According to r2SCAN+rVV10, the reaction O-H* + WF6 → O-WF5* + HF (first ligand exchange) on hydroxylated monoclinic ZrO2(-111), with 2.3 terminal OH, 2.3 bridging OH and 2.3 H2O per nm² (1.33 nm² cell) has a post-reaction bond distance R(W-O) of the newly formed bond of 1.77 Å.